Computed values

- tetragonal Mg<sub>12</sub>InSn<sub>3</sub> (#123): DFT-r2SCAN density of states at the Fermi level with spin-orbit coupling 0.38 per eV per atom
- rhombohedral CaTi(SO<sub>4</sub>)<sub>3</sub> (#161): DFT-r2SCAN formation energy -2.1 eV per atom
- monoclinic TlPb<sub>2</sub>InCl<sub>8</sub> (#10): r2SCAN+rVV10 Tl-site V<sub>zz</sub> 8.42 ×10²¹ V/m², thallium electric field gradient (EFG) asymmetry parameter 0.13, Pb-site V<sub>zz</sub> -10.8 ×10²¹ V/m², lead electric field gradient (EFG) asymmetry parameter 0.85, In-site V<sub>zz</sub> 2.32 ×10²¹ V/m², indium electric field gradient (EFG) asymmetry parameter 0.08
- tetragonal WRhPt (#107): DFT-r2SCAN real permittivity ε′ at 633 nm -16, absorptive part ε<sub>2</sub> of the complex permittivity for 633 nm light 31
- orthorhombic-I HfO2 (Pbca): DFT-HSE06 calculated direct band gap 6.13 eV, calculated band gap with SOC 5.96 eV, calculated SOC-corrected minimum direct gap 6.12 eV; vs measured: HfO2 (phase not stated): smallest direct gap 5.9 eV, band gap 5.5 eV
- rhombohedral Y<sub>8</sub>Ge<sub>3</sub>Te<sub>5</sub> (#166): r2SCAN+rVV10 unscreened intraband plasma energy 3.27 eV, lowest principal unscreened plasma frequency 3.16 eV, lowest plasmon excitation energy 0.91 eV, spectral width of the transmission window above the plasmon 0.04 eV, solar absorptance α<sub>s</sub> (opaque) 63 %, light transmittance τ<sub>v</sub> of a 10 nm layer 43 %
- rhombohedral Li<sub>2</sub>YPuO<sub>6</sub> (#148): DFT-r2SCAN valence-band separation E<sub>v1</sub> − E<sub>v2</sub> within the VBM spin channel 0.01 eV
- tetragonal CsRb<sub>2</sub>TaPo<sub>4</sub> (#121): r2SCAN+rVV10 in-plane electron effective mass m*<sub>ab</sub> 1.1 mₑ, effective electron mass in the c direction 0.63 mₑ
- CrV2Se4S2 (P3m1): r2SCAN+rVV10 relative change in magnetic moment per unit volumetric strain, (dM/M)/(dV/V) 0.40, hydrostatic bulk modulus 31.6 GPa
- monoclinic Ba<sub>2</sub>Cd(BO<sub>3</sub>)<sub>2</sub> (#12): DFT-r2SCAN occupation n_5p per Ba atom 5.9, mean energy of the filled barium 5p states measured from the valence band edge -10.60 eV, occupation n_4d per Cd atom 9.9, mean energy of the filled cadmium 4d states measured from the valence band edge -6.51 eV, occupation n_2p per B atom 1.1, mean energy of the filled boron 2p states measured from the valence band edge -3.97 eV
- monoclinic Li<sub>4</sub>GaIrO<sub>6</sub> (#5): DFT-r2SCAN magnitude of the spin contribution to the iridium magnetic moment in the presence of SOC 0.74 μB, magnitude of the spin contribution to the oxygen magnetic moment in the presence of SOC 0.10 μB
- orthorhombic Ca<sub>3</sub>Zn<sub>3</sub>Al (#63): DFT-r2SCAN Drude plasma energy ħΩ_p 3.44 eV, root-mean-square Fermi velocity 4.48 ×10⁵ m/s, product of resistivity and mean free path 20.3 ×10⁻¹⁶ Ω m², lowest free-carrier plasma energy 2.28 eV, maximum plasma energy ħω_p 4.33 eV, resistivity–mean free path product along the best axis 12.8 ×10⁻¹⁶ Ω m²
- AuInF6 (P41212): DFT-r2SCAN occupation n_2p per F atom 5.5, mean energy of the filled fluorine 2p states measured from the valence band edge -2.46 eV
- C7H4N2F2 (P-1): r2SCAN+rVV10 formation energy -0.2 eV per atom
- Cr2P2O7 (C2/m): r2SCAN+U Néel temperature 25 K, mean-field critical temperature 45 K, paramagnetic Curie temperature θ<sub>p</sub> -15 K, bandwidth of spin-wave excitations 6.9 meV, fastest spin-wave speed 2.2 km s⁻¹, magnon velocity (minimum) 0.93 km s⁻¹
- orthorhombic RbCeAgSe<sub>3</sub> (#63): r2SCAN + SOC valence-band spin splitting 0.00 meV, valence-band spin-splitting strength α<sub>v</sub> 0.00 eV Å, conduction band spin-splitting energy 0.00 meV, CB spin-splitting coefficient α 0.00 eV Å
- PdGeF6 (R-3): DFT-r2SCAN occupation n_2p per F atom 5.6, mean energy of the filled fluorine 2p states measured from the valence band edge -3.43 eV
- Ba8Se3S4 (C2/m): r2SCAN+rVV10 elastic stiffness C44 15.0 GPa, elastic stiffness C55 15.1 GPa, elastic stiffness C66 15.1 GPa, elastic stiffness C15 -0.1 GPa, elastic stiffness C25 0.3 GPa, elastic stiffness C35 0.1 GPa
- tetragonal Sc<sub>3</sub>Au<sub>4</sub>In (#123): DFT-r2SCAN perceptual lightness L* 72, a* 4, b* value 4, chroma (C*<sub>ab</sub>) 5
- tetragonal BaPbZn<sub>2</sub>F<sub>8</sub> (#82): DFT-HSE06 calculated E<sub>gap</sub> 6.5 eV
- CsLiHgBr4 (P21/m): r2SCAN+rVV10 formation energy -1.3 eV per atom
- SrCuBiAs (P4/nmm): r2SCAN+rVV10 perceptual lightness L* 75, a* 6, b* value 30, chroma (C*<sub>ab</sub>) 31
- Ni8BP2 (C2/m): DFT-r2SCAN B-site V<sub>zz</sub> -0.29 ×10²¹ V/m², boron electric field gradient (EFG) asymmetry parameter 0.19, absolute value of the nuclear quadrupole coupling constant of boron 0.281 MHz, max. NQR freq. (B) 0.141 MHz, P-site V<sub>zz</sub> -1.63 ×10²¹ V/m², phosphorus electric field gradient (EFG) asymmetry parameter 0.17
- monoclinic K2Pd2S4U (C2/m): DFT-r2SCAN Drude plasma energy ħΩ_p 0.74 eV, root-mean-square Fermi velocity 1.83 ×10⁵ m/s, product of resistivity and mean free path 182 ×10⁻¹⁶ Ω m², lowest free-carrier plasma energy 0.14 eV, maximum plasma energy ħω_p 1.15 eV, resistivity–mean free path product along the best axis 76.3 ×10⁻¹⁶ Ω m²
- orthorhombic RbSc<sub>3</sub>F<sub>10</sub> (#51): DFT-r2SCAN elastic stiffness C11 123 GPa, elastic stiffness C12 -4.9 GPa, elastic stiffness C13 -21.3 GPa, elastic stiffness C22 190 GPa, elastic stiffness C23 47.9 GPa, elastic stiffness C33 92.2 GPa
- cubic V<sub>6</sub>MnGa (#200): DFT-r2SCAN mean combined spin moment of each V atom and the polarization it induces 0.41 μB, mean combined spin moment of each Mn atom and the polarization it induces 2.31 μB
- trigonal Ni<sub>2</sub>SbTe (#164): r2SCAN+rVV10 formation energy -0.2 eV per atom
- Ra4ZrRu3O12 (R-3m): DFT-r2SCAN formation energy -2.4 eV per atom
- monoclinic RbCdRuCl<sub>6</sub> (#5): r2SCAN+rVV10 average Bader volume per Rb atom 28.6 Å^3, average Bader volume per Cd atom 16.1 Å^3, average Bader volume per Ru atom 13.4 Å^3, average Bader volume per Cl atom 30.5 Å^3
- Sr3RuO6 (P21/c): DFT-r2SCAN N_4d(E<sub>F</sub>) of Sr in states/(eV·Sr atom) 0.056, N_4d(E<sub>F</sub>) of Ru in states/(eV·Ru atom) 1.40, N_2p(E<sub>F</sub>) of O in states/(eV·O atom) 0.32
- monoclinic Cu<sub>5</sub>Si<sub>2</sub>S<sub>7</sub> (#9): DFT-r2SCAN perceptual lightness L* 52, a* 3, b* value -10, chroma (C*<sub>ab</sub>) 10
- hexagonal YNi<sub>2</sub>Sb (#194): DFT-r2SCAN imaginary part of the interband dielectric function at 0.5 eV 43, imaginary part of the interband dielectric function at 0.75 eV 32, imaginary part of the interband dielectric function at 1 eV 30, imaginary part of the interband dielectric function at 1.25 eV 19, imaginary part of the interband dielectric function at 1.5 eV 12, imaginary part of the interband dielectric function at 2 eV 10